| Crystal | Symmetry | Case | Method | Remark | Threshold defect concentration (lowering the lattice thermal conductivity at 300 K by 10%) [cm⁻³] | Threshold defect concentration (lowering the lattice thermal conductivity at 300 K by 50%) [cm⁻³] |
|---|---|---|---|---|---|---|
| monoclinic ZrO2 | P21/c | interstitial Fe, charge +3, 3 unpaired electrons, no free-carrier scattering, averaged over directions | HSE06 (partly with r²SCAN force constants) + T-matrix and Boltzmann transport | the same calculation in r2SCAN missed its lab check on dopants that give free carriers; the defect's scattering is probably a little low; leaves out scattering by the defect's spin or reorientation; the host's anharmonic force constants fit less well than usual | 4.7e+19 | 7.5e+20 |